Formula & Space group & Theory & Mean net atomic charge of Ba from Bader analysis [e] & Mean net atomic charge of In from Bader analysis [e] & Mean net atomic charge of Ge from Bader analysis [e] \\
\hline
Ba3In2Ge2 & Immm & r²SCAN & 1.20 & -0.44 & -1.36 \\